Within HSE06 hybrid DFT, Y on Hf's site next to interstitial Cu in monoclinic HfO2 [P21/c] (charge +1, spin 1/2, about C1 symmetry, nucleus: Y with 7 O at 2.16 to 2.34 Å, part of the defect, 3.0 Å from the atom with the most spin) is found to have a N↑ − N↓ in the atom's Voronoi cell of -0.002 electrons, an integrated p spin density inside the atomic PAW sphere of -0.001 electrons and an atomic d spin population ρ_d (PAW sphere) of -0.003 electrons.